Calculated properties

We ran r2SCAN+rVV10 with HSE06 band edges on v<sub>Te</sub> in cubic Au<sub>3</sub>NbTe<sub>4</sub> (P-43m) and found that its N<sub>unpaired</sub> (q = 0) is 0.00, its N<sub>unpaired</sub> (q = -1) is 1 and its N<sub>unpaired</sub> (q = -2) is 0.00.